Simulation summary

With r2SCAN+D4, we obtain for TiGe2TeF6 in P1 a density of 3.86 g/cm³ and an energy above competing phases of 81 meV/atom.